Crystal  Space group  Case  Method  Remark  A_iso(²⁹Si) [MHz]  ²⁹Si dipolar hyperfine coupling T (A∥ = a_iso + 2T) [MHz]
silicon-I  -  B_Si-Ga_Si, charge -1, spin 1/2, about C3v symmetry, nucleus: Si with 4 Si at 2.36 to 2.37 Å, 6.08 Å from the atom with the most spin, mean of 3 alike  PBEsol on HSE06 geometries  probably depends on the cell's size; the isotropic part lacks core polarization  -4.12  -2.72
4H-silicon carbide  -  Fe_i center, 4H polytype, charge +1, spin 3/2, about C3v symmetry, nucleus: Si with 4 C at 1.88 to 1.90 Å, 3.87 Å from the atom with the most spin, mean of 3 alike  r2SCAN on HSE06 geometries  the isotropic part lacks core polarization  -6.48  -0.61
alpha-quartz silica  P3_221  C_O-Ga_Si, charge 0, spin 1/2, about C1 symmetry, nucleus: Si with 3 O at 1.61 to 1.62 Å and 1 C at 1.83 Å, 1.83 Å from the atom with the most spin  DD-PBE0 on HSE06 geometries  the isotropic part lacks core polarization  54.1  -3.39
β-silicon nitride  P6_3/m  C_Si-H_i, charge 0, spin 1/2, about Cs symmetry, nucleus: Si with 4 N at 1.72 to 1.80 Å, 2.93 Å from the atom with the most spin, mean of 2 alike  DFT-HSE06  this charge is never the stable one; the isotropic part lacks core polarization  -36.5  -2.82